At the r2SCANh level, Zr4Sr4O11 (Pm) shows a heat of formation of -3.43 eV atom⁻¹.

According to DFT (r2SCAN), MoW3 (Fm-3m) has a heat of formation of 0.00 eV atom⁻¹.

According to HSE06+D3, BeCu2GeSe4 (I-42m) has a heat of formation of -0.44 eV atom⁻¹.

At the DFT (PBEsol) level, Nb6TaSb (Pm-3) shows a heat of formation of -0.18 eV atom⁻¹.

At the DFT (r2SCAN) level, Nb3N (Pnma) shows a heat of formation of -0.71 eV atom⁻¹.

At the hybrid DFT (HSE06) level, MnNiSiO4 (Pnma) shows a heat of formation of -2.28 eV atom⁻¹.

According to DFT (r2SCAN), Ti6ZnN4 (P-3m1) has a heat of formation of -1.49 eV atom⁻¹.

According to DFT (r2SCAN), Nd2Ir2O7 (Fd-3m) has a heat of formation of -2.21 eV atom⁻¹.

At the DFT (r2SCAN) level, TaAl7Ag8O16 (P-3m1) shows a heat of formation of -2.08 eV atom⁻¹.

According to DFT (r2SCAN), Nb48GaSi15 (P1) has a heat of formation of -0.47 eV atom⁻¹.

According to DFT (r2SCAN), PtY4Te (P21/m) has a heat of formation of -1.01 eV atom⁻¹.

According to r2SCAN+rVV10, Ba3Au4Sb4 (C2/m) has a heat of formation of -0.84 eV atom⁻¹.

According to DFT (r2SCAN), RbTaO3 (Pm-3m) has a heat of formation of -2.83 eV atom⁻¹.

According to DFT (r2SCAN), Ag2PdSe (Cmcm) has a heat of formation of -0.16 eV atom⁻¹.

At the hybrid DFT (HSE06) level, Zn7MgO8 (P3m1) shows a heat of formation of -1.69 eV atom⁻¹.

In the lab, KIO4 (I41/a) shows a formation enthalpy of -0.807 eV/atom (298 K). At the hybrid DFT (HSE06) level, scheelite-type KIO4 shows a heat of formation of -0.62 eV atom⁻¹.

According to DFT (r2SCAN), Hf5Te (C2/m) has a heat of formation of -0.13 eV atom⁻¹.

At the DFT (r2SCAN) level, AlCdAgTe3 (C2221) shows a heat of formation of -0.48 eV atom⁻¹.

At the DFT (r2SCAN) level, BiYO3 (Cc) shows a heat of formation of -2.54 eV atom⁻¹.

According to DFT (r2SCAN), CdSiAsP (I212121) has a heat of formation of -0.24 eV atom⁻¹.

At the hybrid DFT (HSE06) level, VCu16Gd15O48 (R3) shows a heat of formation of -1.91 eV atom⁻¹.

According to DFT (r2SCAN), Ta13Hf2Ba2O32 (R-3) (non-spin-polarized) has a heat of formation of -3.10 eV atom⁻¹.

At the hybrid DFT (HSE06) level, Co2Si-type Sr2Ge shows a heat of formation of -0.58 eV atom⁻¹.

According to r2SCAN+rVV10, Tl4SiS4 (Cc) has a heat of formation of -0.63 eV atom⁻¹.